First-principles data

Formula; System; Method; Remark; ⁷¹Ga quadrupole coupling constant (C_Q) [MHz]; EFG asymmetry parameter η
amorphous In-Ga oxide (In:Ga = 1:5); "Ga atom (bonded to 4 O; 3.50 Å from the defect) at an O vacancy (charge +2; the missing O was bonded to 3 Ga; nearest metals Ga at 1.8 Å, Ga at 1.9 Å, Ga at 3.3 Å, Ga at 3.5 Å and Ga at 3.6 Å)"; r2SCAN meta-GGA; "such values missed their lab check; a learned potential made the glass; includes a lasting rearrangement of the glass"; 26.3; 0.40